PBEsol gives GdAg₂Si₂ (I4/mmm, tetragonal) a mean atomic volume of 18 Å3/atom. PET-MAD-S 1.6 (machine-learned potential) gives Cu₂ScAlSe₄ (I-42m, tetragonal) (under biaxial strain of +1.5% in the (001) plane) a mean atomic volume of 23 Å3/atom. HSE06 gives In₄GaAsSb₄ (R3m, rhombohedral) (external pressure of 3 GPa) a mean atomic volume of 31 Å3/atom. GAM predicts that AgCuAl2Te4 (I-42m) has a mean atomic volume of 31 Å3/atom. HSE06 gives MgLi₄P₂ (P4₂/mnm, tetragonal) a mean atomic volume of 15 Å3/atom. PBEsol predicts that La₂AgAl₇ (P4mm, tetragonal) has a mean atomic volume of 21 Å3/atom. GFN1-xTB (tight binding) gives GaAlP₂ (Cm, monoclinic) a mean atomic volume of 22 Å3/atom. r²SCAN+SOC predicts that Ba4Cd4SiGe3 (I4mm) has a mean atomic volume of 29 Å3/atom. HSE06 gives Ag₄RhNi (I422, tetragonal) a mean atomic volume of 17 Å3/atom. r²SCAN gives Hf₆PtAl₂ (P-62m, hexagonal) (external pressure of 2 GPa) a mean atomic volume of 20 Å3/atom. PET-OMAD-S (machine-learned potential) predicts that double perovskite Ba2ScTaO6 (Fm-3m) has a mean atomic volume of 14 Å3/atom. PBEsol gives Au2SnS2Se (Cmc21) a mean atomic volume of 26 Å3/atom.